Crystal, Symmetry, System, Theory, C33 [GPa], C44 [GPa], Hill-averaged Poisson ratio
rhombohedral CBrN, R3m, at the lattice parameters of CIN, HSE06+D3, 29.38, 0.99, 0.161